HfTi3N2 (120) [#38] | PBEsol | surface energy 2.49 J/m²
In3Ga5O12 [Ia-3d], (100) surface | r²SCAN | surface energy 1.37 J/m²
Ti2ZnGa3 (010) [#65] | r²SCAN | surface energy 1.51 J/m²
TaReC (110) [#129] | r²SCAN | surface energy 2.28 J/m²